We ran HSE06-D3//r2SCAN+rVV10 on AlCl3 on H-terminated Si(111), all top-layer Si dangling bonds capped by H (coverage 0.87 × 10¹⁴ cm⁻², molecular state) (remark: not checked against measurements; counts from the monomer, though the vapour can be largely dimers) and found that its adsorption energy E_ads (negative = exothermic) is -0.82 eV.
When the point defect Ga(i) in monoclinic indium gallium zinc oxide (No. 10) (ordered Ga/Zn rows, defect charge +1, site: In, nearest neighbors: 6 × O at 2.15–2.21 Å) is calculated with r²SCAN (remark: such values missed their lab check; metastable, as the same atoms form a lower defect), the average change in oxygen 1s binding energy from its perfect-crystal value for 2 atoms 5.5 Å from the defect center (initial-state approximation) is 0.67 eV and the average change in oxygen 1s binding energy from its perfect-crystal value for 2 atoms 5.6 Å from the defect center (initial-state approximation) is 0.61 eV.
When the aqueous cleavage of the Si-O bond of Si(OH)2-O in the ring Si(OH)2O(Si(OH)2O) (a cluster model of strained SiO2) by OH⁻ (3 additional explicit H₂O, etchant at 1 mol L⁻¹, alternative pathway (associative) rather than the lowest found) is calculated with DLPNO-CCSD(T)/CBS//B3LYP-D4 plus ωB97M-V/SMD solvation (remark: this method missed its lab check), the free energy of activation ΔG_act (25 °C, max. rise from reactants or any prior minimum) is 55.0 kJ mol⁻¹.
We ran ωB97X-D3(BJ) on gaseous AlH(CF3)⁺ (singlet, rearranged, cation of: hydrido(trifluoromethyl)aluminium) and found that its Hirshfeld charge of the aluminum atom is 0.85 e and its Hirshfeld charge of the hydrogen atom is -0.07 e.
We ran detailed balance with unit sticking on optB88-vdW//rev-vdW-DF2 on Ru(CO)4* on Al-terminated RuAl(100) (remark: the same calculation in rev-vdW-DF2 missed its lab check on binding energies) and found that its log₁₀ of the desorption rate coefficient in s⁻¹ at 200 °C is -14.9, its log₁₀ of the desorption rate coefficient in s⁻¹ at 300 °C is -9.3 and its log₁₀ of the desorption rate coefficient in s⁻¹ at 400 °C is -5.4.
We ran r2SCAN+rVV10 on the reaction O-H* + Sn(NMe2)4 → O-Sn(NMe2)3* + HNMe2 (first ligand exchange) on hydroxylated rutile SnO2(110), with 4.7 terminal OH and 4.7 bridging OH per nm² (1.29 nm² cell) (remark: this method missed its lab check on barriers; a barrierless path may exist; sensitive to the slab's thickness) and found that its activation energy with respect to the adsorbed reactant is 0.10 eV and its saddle-point energy relative to the separated reactants is -0.99 eV.
We ran GGA-PBEsol on B1 MgO with 6 substitutional Be on the Mg sublattice per 16-formula-unit supercell (one SQS supercell, lattice and ions fully relaxed) (remark: not checked against measurements; the rock-salt cell is probably only metastable; the rock-salt cell is far from its ideal form) and found that its energy with respect to 0.625 rock-salt MgO + 0.375 wurtzite BeO is 396.8 meV per formula unit.
When monoclinic Hf0.5Zr0.5O2, space group P21/c, doped with calcium (3.12% of cation sites) and containing 1.56% compensating oxygen vacancies (ε_xx = ε_yy = +3% referred to the polar phase's (001) plane, this phase's own lowest-energy orientation, one SQS realization, Zr16Hf15CaO63) is calculated with GGA-PBEsol (remark: not checked against measurements), the pseudocubic lattice parameter, shortest axis is 5.101 Å, the intermediate edge length of the pseudocubic cell is 5.190 Å and the largest pseudocubic lattice parameter is 5.402 Å.
We ran PBE0-D3(BJ)//ωB97X-D3(BJ) on dissociative electron capture by gaseous TeHBr to give TeH + Br⁻ (remark: not checked against measurements) and found that its minimum energy thermochemically required for the reaction at 0 K is -1.17 eV.
When the reaction Cl* + H* → HCl(g) (recombinative desorption) at the two atoms of one dimer (Si-Cl and C-H) on otherwise bare Si(001)-(2×1) (2.36 nm² surface cell) is calculated with HSE06-D3(BJ)//r2SCAN+rVV10 (remark: r2SCAN+rVV10 missed its lab check on barriers), the E_a is 3.01 eV, the reverse barrier from the adsorbed products is 0.08 eV and the overall barrier height, largest energy difference between any state and a later, higher one, counting desorption is 3.19 eV.
We ran transition-state theory on optB88-vdW//r2SCAN+rVV10 on TiCl4 adsorbed on model ruthenium native oxide, disordered RuO2 on Ru(0001), OH density 3.8 per nm² (1.57 nm² supercell) (remark: not checked against measurements; a structure isn't fully relaxed; its electronic state is in doubt; one patch of a glass that a learned potential made; the reference surface relaxed to a lower form) and found that its molecular desorption activation energy from the local Arrhenius slope at 250 °C is 2.06 eV, its log10[k_des,mol (s⁻¹)] at 150 °C is -7.4, its log10[k_des,mol (s⁻¹)] at 250 °C is -2.7, its log10[k_des,mol (s⁻¹)] at 350 °C is 0.5 and its log10[k_des,mol (s⁻¹)] at 450 °C is 2.8.
We ran B2GP-PLYP-D3(BJ)//ωB97X-D3(BJ) on the gas-phase dissociation ZnEt2(AsH3) → ZnEt(AsH3) + C2H5 (remark: not checked against measurements) and found that its ΔE_diss(0 K) is 2.79 eV.
We ran r2SCAN with HSE06 band edges + a hydrogenic model with r2SCAN's band mass on the point defect Ag(i) in beta-gallia (dopant-favourable growth limit, μ_Ag − μ_Ag(elemental) = 0 eV) (remark: a lower state may be missing; not checked against measurements) and found that its formation energy (charge 0, Fermi level at VBM) is 5.62 eV.
We ran PBE0-D3(BJ)//ωB97X-D3(BJ) on the gas-phase dissociation AlMe(OH) → AlMe + OH (remark: not checked against measurements) and found that its ΔE_diss(0 K) is 3.97 eV.
We ran r2SCAN + dilute-defect thermodynamics on orthorhombic Al2Ti (No. 65) (0.2 at.% Al excess, a < b) (remark: this method missed its lab check on diffusion in compounds) and found that its Q_eff (E_f + E_m) for diffusion via Al vacancies, ∥ a, 300 °C is 3.30 eV and its E_a,eff(Al_i, ∥a, 300 °C), formation plus migration is 3.52 eV.
When a regular Ga-O bond near the interface of Al2O3 on GaN(0001) (0.1 Å into the amorphous Al2O3 from interface 1, the Ga face, (0001), of GaN against Al2O3, total charge 0, reaction: Ga-O + H2 → Ga-H + H-O) is calculated with r2SCAN+rVV10 (remark: one path at one site in one model; not checked against measurements), the forward energy barrier is 0.88 eV, the activation energy for the reverse reaction, E_a,r is 0.22 eV and the energy change of the reaction (products minus reactants) is 0.66 eV.
When MoCl5 adsorbed on a full inhibitor layer of p-toluidine (bound by toluidine → C7H8N* + ½ H2; 2.0 per nm²) on clean Mo(110) (in-plane cell area 1.54 nm², pressure of the gas 10 Pa) is calculated with transition-state theory on rev-vdW-DF2//r2SCAN+rVV10 (remark: not checked against measurements; the adsorbed precursor is ionized, so this holds only at about one per cell; with estimated vibrations), the lg θ_eq for molecular adsorption at 400 °C, with no reactions considered is 0.0.
When H2* on Si-terminated Mo5Si3(110) is calculated with r2SCAN+rVV10//rev-vdW-DF2 (remark: the same calculation in rev-vdW-DF2 missed its lab check), the E_ads (negative if bound) is -0.05 eV.
We ran DD-PBE0 on HSE06 geometries on the point defect C(i) in β-trisilicon tetranitride (No. 176) (charge -1, spin 1/2, about Cs symmetry, nucleus: N with 3 Si at 1.69 to 1.78 Å, 2.48 Å from the atom with the most spin, mean of 2 alike) and found that its ¹⁴N isotropic hyperfine coupling constant is 1.84 MHz, its nitrogen-14 anisotropic hyperfine parameter (A∥ − a)/2 is 2.03 MHz, its quadrupolar coupling constant C_Q for nitrogen-14 is -2.18 MHz and its Voronoi atomic spin population ρ is 0.032 electrons.
We ran r2SCAN-D4//ωB97X-D3(BJ) on the gas-phase dissociation Mo(allyl)(CO) → Mo(allyl) + CO (remark: not checked against measurements; a ground state's spin is unsure) and found that its ΔE_diss(0 K) is 1.85 eV.
When the gas-phase reaction IrCp(CO)(N2) → IrCp(CO) + N2 is calculated with a collision-limit estimate on PBE0-D3(BJ) (remark: not checked against measurements; a ground state's spin is unsure), the upper bound on log10(k∞/s⁻¹) at 200 °C is 2.4, the upper bound on log10(k∞/s⁻¹) at 300 °C is 5.1 and the upper bound on log10(k∞/s⁻¹) at 400 °C is 7.0.
We ran rev-vdW-DF2 on the band of the bend of OH bonded to Si (mixed with the motion of the slab's own bonds; Si-O stretch of OH bonded to Si; 2 modes per cell) at the reacting site before the step O-H* + GaMe3 → O-GaMe2* + CH4 on (101)-oriented alpha-cristobalite SiO2 with 4.9 Q3 Si-OH surface sites per nm² (cell area 1.6 nm²) (remark: not checked against measurements) and found that its IR intensity per cell from the dynamic dipole normal to the surface is 11 km/mol.
When a Ga atom (bonded to 4 O at 1.81 to 1.90 Å) (the lower in coupling of 2 such) in non-crystalline Ga-Zn oxide of metal composition Ga:Zn = 2:1 (quenched structure 1, no defects) is calculated with r2SCAN with semicore states (remark: such values missed their lab check; a learned potential made the glass), the C_Q (e²qQ/h) of ⁷¹Ga is 15.8 MHz.
We ran HSE06 on r2SCAN geometries on an In atom (bonded to 5 O and 1 H; to 6 O without the defect; 2.28 Å from the defect) at an O vacancy holding one H (charge +1; as H on metal; the missing O was bonded to 2 In, 1 Ga and 1 Zn; nearest metals Ga at 2.0 Å, Zn at 2.2 Å, In at 2.4 Å, In at 2.6 Å and In at 2.8 Å) in amorphous In-Ga-Zn-O (In:Ga:Zn = 4:1:1) (remark: such values missed their lab check, which had only other elements; a learned potential made the glass) and found that its ¹¹⁵In quadrupolar coupling constant C_Q is 280 MHz.
We ran one-shot HSE06 on r2SCAN+rVV10 orbitals and geometries on a free-standing (100) film of 4 cation layers cut from anatase (I41/amd) TiO2 (bare) (remark: not checked against measurements; one-shot gaps come out too wide in this compound; the k-mesh can miss a band edge) and found that its EA (bulk band edge, mean of both faces) is 3.93 eV.
We ran GGA-PBEsol on H hopping between interstitial positions in gallium(III) phosphide (path: the lowest for long-range travel, charge -1) (remark: not checked against measurements) and found that its lowest principal value of the elastic dipole difference, saddle point minus orientation-averaged ground state (positive = expansive) is -5.2 eV, its intermediate principal value of the saddle-point elastic dipole tensor relative to the orientation-averaged ground state (positive = expansive) is 2.9 eV and its largest eigenvalue of ΔP_ij = P_ij(saddle) − ⟨P_ij(ground state)⟩ averaged over orientations (positive for lattice expansion) is 2.9 eV.
When the gas-phase dissociation Ga(CH2Ph)Cl2⁺ → Ga(CH2Ph)Cl + Cl⁺ is calculated with ωB97M-V//ωB97X-D3(BJ) (remark: not checked against measurements), the dissociation energy D_0 is 8.84 eV.
When an O atom (bonded to 1 In and 2 Zn; to 1 In and 3 Zn without the defect; 3.22 Å from the defect) at an O vacancy holding one H (charge -1; as H on metal; the missing O was bonded to 1 Ga and 2 Zn; nearest metals In at 1.6 Å, In at 1.8 Å, Zn at 1.9 Å, Zn at 3.5 Å and In at 3.6 Å) in amorphous In-Ga-Zn oxide (In:Ga:Zn = 5:1:3) is calculated with LAK on r2SCAN geometries (remark: such values missed their lab check; a learned potential made the glass; it may ionize in a larger cell; metals trap two of the electrons, and in HSE06 such forms are almost never as stable as charge +1; the sign means little, as η is near 1), the oxygen-17 quadrupolar coupling C_Q is 4.17 MHz.
We ran r²SCAN on an O atom (bonded to 4 Zn; 2.68 Å from the defect) at an O vacancy holding two H (charge 0; as two H on metals; the missing O was bonded to 1 In and 3 Zn; nearest metals Zn at 2.0 Å, Zn at 2.1 Å, In at 2.4 Å, Zn at 2.6 Å and Zn at 2.6 Å) in non-crystalline In-Zn oxide of metal composition In:Zn = 1:5 (remark: not checked against measurements; a learned potential made the glass; with the core hole its sign may differ) and found that its initial-state ΔBE(O 1s) vs. the O mean in the defect-free film is -0.37 eV and its initial-state ΔBE(O 1s) vs. the same atom without the defect is 0.03 eV.
We ran ωB97X-D3(BJ) on gaseous LaMeCl2⁻ (doublet, anion of: dichloro(methyl)lanthanum) and found that its d(La–C) is 2.520 Å, its center–ligand internuclear distance R(La–Cl) is 2.682 Å, its minimum bond angle θ(C–La–Cl) is 109 deg, its widest angle at lanthanum between La–C and La–Cl bonds is 110 deg and its angle between two La–Cl bonds is 116 deg.
We ran optB88-vdW//rev-vdW-DF2 on the elementary step CH2C(O)CHN(CH2)CH2O* + * → CH2NCHC(CH2)O* + HCHO* on Cu(111) (remark: not checked against measurements) and found that its ΔE of reaction with adsorbates at infinite separation is 0.73 eV.
We ran HSE06 on r2SCAN geometries on 4H-SiC (P63mc) with In on 2.78% of the C sites (1.3×10²¹ cm⁻³) (periodic array of neutral dopants, site beside 4 Si (hexagonal), at the undoped r2SCAN lattice, site symmetry 3m, no spin-orbit coupling) (remark: not checked against measurements; another form is close in energy, and other methods may prefer it) and found that its calculated mean energy of the lowest minority-spin impurity band in the gap (above the valence band edge) is 1.37 eV, its calculated bottom of the lowest minority-spin impurity band in the gap (above the valence band edge) is 1.22 eV, its calculated top of the lowest minority-spin impurity band in the gap (above the valence band edge) is 1.39 eV, its electron filling of the lowest-energy minority-spin impurity band in the bandgap is 100 %, its share on In of the lowest minority-spin impurity band in the gap is 31 % and its contribution of the neighbors of In to the lowest minority-spin impurity band in the gap is 27 %.